YScGaN3 in P3m1 was studied in DFT (PBEsol), where its Debye temperature from elastic wave velocities equals 545.6 K.

Within DFT (PBEsol), CaMgSn in Pnma, No. 62 is found to have a Debye temperature from elastic wave velocities of 312.0 K.

NiPdAg2O4 in P2/m, No. 10 was studied in DFT (PBEsol), where its Debye temperature from elastic wave velocities equals 319.1 K.

Within PET-OMat-S (machine-learned potential), VRuIr2O8 in Immm, No. 71 is found to have a Debye temperature from elastic wave velocities of 513.8 K.

Within DFT (PBEsol), Y2ZnAl6 in C2/m, No. 12 (remark: doubtful: it relaxed to a cell whose proportions differ from the given one's by over 8%) is found to have a Debye temperature from elastic wave velocities of 447.7 K.

Within MEAM (force field), Fe8Co3Ni in C2/m, No. 12 is found to have a Debye temperature from elastic wave velocities of 446.0 K.

MgAgVO4 in I-4, No. 82 was studied in DFT (PBEsol), where its Debye temperature from elastic wave velocities equals 284.9 K.

ordered Si0.5Ge0.125Sn0.375 in Cmm2, No. 35 was studied in PET-MAD-S 1.6 (machine-learned potential), where its Debye temperature from elastic wave velocities equals 316.8 K.

Within hybrid DFT (HSE06), Ti2MoAl in P4/mmm is found to have a Debye temperature from elastic wave velocities of 430.0 K.

Within DFT (r2SCAN), ZrIrSi in Pnma, No. 62 is found to have a Debye temperature from elastic wave velocities of 438.9 K.

Within HSEsol, W2SnP in P4mm, No. 99 is found to have a Debye temperature from elastic wave velocities of 406.8 K.

Within HISS, YAuP in P-6m2 is found to have a Debye temperature from elastic wave velocities of 296.2 K.

AlNbO4 in P2/c, No. 13 was studied in DFT (r2SCAN), where its Debye temperature from elastic wave velocities equals 672.5 K.

CdSnTeO6 in P312, No. 149 was studied in BEEF-vdW, where its Debye temperature from elastic wave velocities equals 368.1 K.

Within DFT (PBEsol), MgZr3 in Cmcm, No. 63 is found to have a Debye temperature from elastic wave velocities of 248.0 K.

Rb6Au4BrCl in I4/mmm, No. 139 was studied in DFT (PBEsol), where its Debye temperature from elastic wave velocities equals 129.7 K.

Within DFT (PBEsol), In4AlAs2Sb3 in Imm2 is found to have a Debye temperature from elastic wave velocities of 222.4 K.

Cs2CaThSe4 in P2/m was studied in PET-MAD-S 1.6+D3(BJ) (machine-learned potential), where its Debye temperature from elastic wave velocities equals 212.8 K.

CsK2I3 in P-3m1 was studied in DFT (LDA), where its Debye temperature from elastic wave velocities equals 128.0 K.

Ba2PdSe in R-3m, No. 166 was studied in DFT (PBEsol), where its Debye temperature from elastic wave velocities equals 182.9 K.

CaGa2O4 in P21/m, No. 11 was studied in DFT (PBEsol), where its Debye temperature from elastic wave velocities equals 539.3 K.

Within DFT (PBEsol), CaCu3 in R-3m, No. 166 is found to have a Debye temperature from elastic wave velocities of 298.4 K.

K2Pb2Se3 in C2/m, No. 12 was studied in DFT (PBEsol), where its Debye temperature from elastic wave velocities equals 128.3 K.

TiNbRh2Pt2Zn2 in C222, No. 21 was studied in DFT (PBEsol), where its Debye temperature from elastic wave velocities equals 354.9 K.

Within DFT (PBEsol), KBrCl2 in R-3m, No. 166 is found to have a Debye temperature from elastic wave velocities of 130.9 K.

Within DFT (PBEsol), KLaSe2 in P63/mmc, No. 194 is found to have a Debye temperature from elastic wave velocities of 220.2 K.

Within DFT (PBEsol), Ir2MgAl in P4/mmm, No. 123 is found to have a Debye temperature from elastic wave velocities of 401.1 K.

Within DFT (PBEsol), NaRhSe2 in R3m, No. 160 is found to have a Debye temperature from elastic wave velocities of 242.6 K.

Within DFT (PBEsol), NiZnGa in Imma, No. 74 is found to have a Debye temperature from elastic wave velocities of 377.8 K.

K4Pb2S2TeSe in Pm, No. 6 was studied in PET-OMAD-S (machine-learned potential), where its Debye temperature from elastic wave velocities equals 120.6 K.

Within optPBE-vdW, SrAgO2 in P4/mmm, No. 123 is found to have a Debye temperature from elastic wave velocities of 371.3 K.

Within DFT (PBEsol), AlGeO3 in P-31m, No. 162 is found to have a Debye temperature from elastic wave velocities of 603.9 K.